[r²SCAN+rVV10] otherwise clean GaN(10-10), with one Al atom in the nearest like top site that isn't bonded to the site, reaction CH3* + H* → CH4(g) (recombinative desorption) at two bonded surface atoms (Ga-CH3 and N-H), A = 1.32 nm² per surface cell: QTAIM (Bader) charge of the reacting Ga atom at the transition state = 1.65 e, QTAIM (Bader) charge of the reacting N atom at the transition state = -1.62 e, QTAIM (Bader) charge of the reacting H atom at the transition state = 0.35 e, QTAIM (Bader) charge of the reacting C atom at the transition state = -0.47 e
[r²SCAN+rVV10] OH/H-terminated GaN(10-10) (one OH per surface Ga, one H per surface N), etch step *Ga + *OH + HF(g) + HF(g) → *Ga-F + HF(g) + H2O(g) (HF turning OH into H2O, with a second HF as the proton's relay), simulation cell of 0.99 nm² (remark: the saddle covers only a later part of the step; charges from the smooth valence density): net atomic charge of the reacting Ga in the TS from Bader analysis = 1.73 e, net atomic charge of the reacting O in the TS from Bader analysis = -1.36 e
[r²SCAN+rVV10] bare GaAs(110), reaction MoO2Cl2 → MoO2Cl* + Cl* (dissociative adsorption), 1.35 nm² cell: QTAIM (Bader) charge of the reacting Ga atom at the transition state = 0.89 e, QTAIM (Bader) charge of the reacting As atom at the transition state = -0.72 e, QTAIM (Bader) charge of the reacting Mo atom at the transition state = 2.21 e, QTAIM (Bader) charge of the reacting Cl atom at the transition state = -0.62 e
[r²SCAN+rVV10] α-cristobalite SiO2(101) surface with a single-silanol density of 4.9 nm⁻², reaction O-GaEt2* + H2O + H2O → O-GaEt(OH)* + C2H6 + H2O (co-reactant's ligand exchange; following O-H* + GaEt3 → O-GaEt2* + C2H6; the grafted Ga is bonded to one O and one OH of the surface), A = 1.63 nm² per surface cell: QTAIM (Bader) charge of the reacting Ga atom at the transition state = 1.62 e, QTAIM (Bader) charge of the reacting C atom at the transition state = -0.48 e